Computed values

Ti3VO8 [P2/m, #10], O-site S (site 4 of 4), on 1 of 32 sublattice sites / r2SCAN+D3(BJ) / total magnetic moment per cell 4 μB / highest spin moment of any atom 0.867 μB